DFT results

DFT (r2SCAN) predicts that AuPdSrSi₂ [I4̄m2] has an energy width ΔE of the hyperbolic window of 0.00 eV and a mean imaginary dielectric constant ε₂ due to interband transitions at wavelengths of 800 to 2500 nm of 21.